First-principles data

The Sr_Ru defect in RuSn2 in I4/mcm (on 1 of 8 sublattice sites) was studied in r2SCAN+SOC (remark: doubtful: it includes the strain energy of another functional's geometry), where its ΔE_sub equals 0.9 eV.
Within PET-OMat-S (machine-learned potential), Zn substituting for Ga in Ga2SiS in I-42d (1 in 20) is found to have a ΔE_sub of 0.4 eV.